Formula  System  Theory  Cu-I separation at the saddle point (bond formed in the reaction) [Å]  r‡(Cu-I), shorter of two cleaved bonds [Å]  Cu–I distance at the saddle point, longer of two bonds broken by the reaction [Å]  Lower bound on the imaginary frequency of the first-order saddle point [cm^-1]
Cu(111) with 1.1×10¹⁴ cm⁻² I adsorbed on the terrace  etch step *Cu + *I → CuI(g) (the Cu is an adatom, and takes I from the terrace), surface area of 0.88 nm² per cell  r²SCAN+rVV10  3.26  2.66  2.93  45